DFT results

r2SCAN+rVV10 with HSE06 band edges gives the TiN(100)/AgCoO2(10-10) interface (remark: this method failed a lab check: a barrier's change between two metals on one substrate) a Schottky barrier to the conduction band of 0.869 eV and a Schottky barrier to the valence band of 1.93 eV.
r2SCAN with HSE06 band edges gives a film of Au on InGaAs2(110) (remark: this method failed a lab check: a barrier's change between two contacts on one III–V crystal; this method failed a lab check: a barrier's change between two nitrides or other such compounds on Si or Ge) a Schottky barrier to the conduction band of 0.105 eV and a Schottky barrier to the valence band of 0.414 eV.
r2SCAN+rVV10 with HSE06 band edges gives the V3Sb(100)/K2PtS2(001) interface (remark: this method failed a lab check: a barrier's change between two metals on one substrate) a Schottky barrier to the conduction band of 0.446 eV and a Schottky barrier to the valence band of 1.96 eV.
r2SCAN+rVV10 with HSE06 band edges predicts that the TiN(100)/BaCu2O2(101) interface, coincidence cell 2 (remark: this method failed a lab check: a barrier's change between two metals on one substrate) has a Schottky barrier to the conduction band of 0.254 eV and a Schottky barrier to the valence band of 2.33 eV.
r2SCAN+rVV10 with HSE06 band edges gives Fm-3m Al(100) on R-3m CaCN2(11-20), fit 4 (remark: this method failed a lab check: a barrier's change between two metals on one substrate) a Schottky barrier to the conduction band of 2.16 eV and a Schottky barrier to the valence band of 2.69 eV.
r2SCAN+rVV10 with HSE06 band edges predicts that the PtSb(10-10)/SnO2(100) interface (remark: this method failed a lab check: a barrier's change between two metals on one substrate) has a Schottky barrier to the conduction band of -0.323 eV and a Schottky barrier to the valence band of 3.18 eV.
r2SCAN+rVV10 with HSE06 band edges predicts that the Cu(111)/AgAlS2(101) interface (remark: this method failed a lab check: a barrier's change between two metals on one substrate) has a Schottky barrier to the conduction band of 1.31 eV and a Schottky barrier to the valence band of 1.89 eV.
r2SCAN+rVV10 with HSE06 band edges predicts that the bcc W(111)/ε-GaSe(0001) interface (remark: this method failed a lab check: a barrier's change between two metals on one substrate) has a Schottky barrier to the conduction band of 0.977 eV and a Schottky barrier to the valence band of 0.803 eV.
r2SCAN+rVV10 with HSE06 band edges predicts that CoAl(110) on a HfO2(001) (baddeleyite structure) substrate has a Schottky barrier to the conduction band of 1.67 eV.
r2SCAN with HSE06 band edges predicts that a film of Cd on CdS(10-10) (remark: this method failed a lab check: a barrier's change between two contacts on one III–V crystal; this method failed a lab check: a barrier's change between two nitrides or other such compounds on Si or Ge) has a Schottky barrier to the conduction band of 0.344 eV and a Schottky barrier to the valence band of 1.82 eV.
r2SCAN+rVV10 with HSE06 band edges predicts that Fm-3m Al(100) on P-1 Bi4O7(100) (remark: this method failed a lab check: a barrier's change between two metals on one substrate) has a Schottky barrier to the conduction band of -0.0878 eV and a Schottky barrier to the valence band of 2.18 eV.
r2SCAN+rVV10 with HSE06 band edges gives the Ca(111)/InSe(0001) [P-6m2] interface (remark: this method failed a lab check: a barrier's change between two metals on one substrate) a Schottky barrier to the conduction band of 0.952 eV and a Schottky barrier to the valence band of 0.149 eV.
r2SCAN+rVV10 with HSE06 band edges predicts that the Ag(110)/RbSmS2(0001) interface, coincidence cell 2 (remark: this method failed a lab check: a barrier's change between two metals on one substrate; 4f levels left out) has a Schottky barrier to the conduction band of 2.83 eV and a Schottky barrier to the valence band of 0.263 eV.
r2SCAN+rVV10 with HSE06 band edges predicts that the Pd3B(001)/InSb(110) interface (remark: this method failed a lab check: a barrier's change between two metals on one substrate) has a Schottky barrier to the conduction band of -0.0236 eV and a Schottky barrier to the valence band of 0.240 eV.
r2SCAN+rVV10 with HSE06 band edges gives the TiN(100)/Y2Si2O7(010) interface (remark: this method failed a lab check: a barrier's change between two metals on one substrate) a Schottky barrier to the conduction band of 2.46 eV and a Schottky barrier to the valence band of 4.16 eV.
r2SCAN+rVV10 with HSE06 band edges predicts that the Ru(11-20)–phosphorene monolayer interface (remark: the sheet didn't stay whole; this method failed a lab check: a barrier's change between two contacts, against spectra) has a Schottky barrier to the conduction band of 0.600 eV and a Schottky barrier to the valence band of 0.918 eV.